{"compound": "NbMo2CrN4", "space_group": "P3m1", "method": "DFT-PBEsol", "density of states N(E) averaged over approximately E_F ± 0.2 eV [states/eV per atom]": 0.529}
{"compound": "Ta3Ru", "space_group": "P4/mmm", "method": "DFT (r2SCAN)", "density of states N(E) averaged over approximately E_F ± 0.2 eV [states/eV per atom]": 0.375, "mean Fermi velocity ⟨v_F⟩ [10⁵ m/s]": 6.191}
{"compound": "Ti4CdSiC2", "space_group": "P-6m2", "system": "on the lattice of Ti4InSiC2", "method": "hybrid DFT (HSE06)", "density of states N(E) averaged over approximately E_F ± 0.2 eV [states/eV per atom]": 0.300, "Hill shear modulus [GPa]": 107.1, "VRH Young's modulus [GPa]": 260.2, "single-crystal elastic constant C11 [GPa]": 315.4, "single-crystal elastic constant C12 [GPa]": 77.21, "single-crystal elastic constant C13 [GPa]": 71.68}
{"compound": "MoAs2", "space_group": "Cmc21", "system": "(001) plane strained biaxially by +1%", "method": "hybrid DFT (HSE06)", "density of states N(E) averaged over approximately E_F ± 0.2 eV [states/eV per atom]": 0.099}
{"compound": "Sc2MnNi3", "space_group": "Cmmm", "system": "+1.6% [001] uniaxial strain", "method": "MGGAC", "density of states N(E) averaged over approximately E_F ± 0.2 eV [states/eV per atom]": 0.623, "DOS spin polarization near E_F [%]": -20.69, "largest local spin magnetic moment μ_spin [μB]": 3.865}
{"compound": "antiperovskite La3InN", "space_group": "Pm-3m", "system": "(001) plane strained biaxially by +3%", "method": "AM05", "density of states N(E) averaged over approximately E_F ± 0.2 eV [states/eV per atom]": 0.533, "strain energy per atom [meV atom⁻¹]": 21.83, "mean in-plane stress (negative in compression) [GPa]": 4.091}
{"compound": "Pb2MnNSb", "space_group": "P4/mmm", "method": "SCAN", "remark": "not the ground state", "density of states N(E) averaged over approximately E_F ± 0.2 eV [states/eV per atom]": 0.439, "DOS spin polarization near E_F [%]": -1.86, "largest local spin magnetic moment μ_spin [μB]": 4.020}
{"compound": "MgLa3O", "space_group": "Pm-3m", "method": "DFT (LDA)", "density of states N(E) averaged over approximately E_F ± 0.2 eV [states/eV per atom]": 0.804}
{"compound": "Ag4AlSnSb2", "space_group": "P-4m2", "system": "at the lattice parameters of Ag4InSnSb2", "method": "DFT-PBEsol", "density of states N(E) averaged over approximately E_F ± 0.2 eV [states/eV per atom]": 0.330}
{"compound": "CrPd3", "space_group": "I4/mmm", "system": "(001) plane strained biaxially by -2.4%", "method": "WC", "density of states N(E) averaged over approximately E_F ± 0.2 eV [states/eV per atom]": 1.252, "DOS spin polarization near E_F [%]": 55.67, "largest local spin magnetic moment μ_spin [μB]": 2.583}
{"compound": "tetragonal YSi2", "system": "+1% biaxial strain in (110), no Poisson relaxation", "method": "MN12-SX", "density of states N(E) averaged over approximately E_F ± 0.2 eV [states/eV per atom]": 0.315}
{"compound": "PdSi2", "space_group": "I4/mmm", "method": "DFT-PBEsol", "density of states N(E) averaged over approximately E_F ± 0.2 eV [states/eV per atom]": 0.482, "mean Fermi velocity ⟨v_F⟩ [10⁵ m/s]": 6.632, "relative energy E_rel (reference: C2/m structure) [meV atom⁻¹]": 209.5}